Calculated properties

When a bilayer of GaSe-type Ga2SSe (S-Ga-Ga-Se from the bottom) in AbbA CaaC stacking (anion positions in capital letters, lowest atomic plane first) is calculated with optB86b-vdW (remark: not checked against measurements; sensitive to the choice of valence shells), the E − E(AbbA BccB) is 3.23 meV per unit cell and the spacing of the atomic planes bounding the van der Waals gap is 3.189 Å.